First-principles data

GGA-PBEsol run on NaLi₂AgI₄ (space group I4̄2m) finished: lattice constant a = 6.600 Å, lattice constant c = 12.93 Å, density = 3.846 g/cm³, mean distance to the nearest neighbour = 2.805 Å, shortest distance between two atoms = 2.767 Å
SevenNet-l3i5 (machine-learned potential) run on SrCu2O2 (space group I41/amd), Se substituting for O, 1 in 20 finished: substitution energy = 2.50 eV
r2SCAN+SOC run on marcasite-type RuN₂, In dopant on a Ru site (In(Ru)), 1 in 8 (remark: doubtful: it includes the strain energy of another functional's geometry) finished: substitution energy = 0.81 eV
r²SCAN run on Ni3C (space group R-3c) finished: lattice constant a = 4.551 Å, lattice constant c = 12.82 Å, density = 8.149 g/cm³, mean distance to the nearest neighbour = 1.867 Å, mean distance from Ni to its 2 nearest neighbours = 1.867 Å; vs measured: a = 4.553, c = 12.92 Å; Ni3C (trigonal, R-3c): density = 7.957 g/cm³
GGA-PBEsol run on Gd₂ZrO₅(001) (space group Cmcm), 16.3 Å film finished: net moment = 1.75 μB/atom
HSE run on CdSnHg₂Se₄(010) (space group Pmn2₁), 15.0 Å film finished: theoretical band gap = 1.50 eV
GGA-PBEsol run on TaRhCu₄ (space group F4̄3m) finished: density of states within about 0.4 eV of the Fermi level = 0.417 states/eV per atom
GGA-PBEsol run on HfSn2SiO8 (space group I-4m2), neutral Hf vacancy, 48-atom cell finished: net spin moment of the cell = 4 μB, largest spin moment on one atom = 0.380 μB